[r2SCAN meta-GGA] Na2ZrGeS5 (Cmc21, #36): formation energy per atom = -1.23 eV per atom
[r²SCAN+rVV10] TlAgCd2Cl8 (P2/m): formation energy per atom = -1.11 eV per atom